DFT results

- rhombohedral potassium sodium mercury bromide KNaHg₂Br₆(112̄0) surface (R3̄), 3.6 Å film: HSE06 computed band gap Eg 4.08 eV